Computed values

Formula & Space group & System & Theory & Cell volume per atom [A^3/atom] \\
\hline
GaAl6As6Sb & R3m, no. 160 & -1.5% biaxial strain in the (0001) plane & DFT-PBE & 23.9 \\
defect chalcopyrite CdIn2Se4 & I-4 & - & DFT-PBEsol & 28.0 \\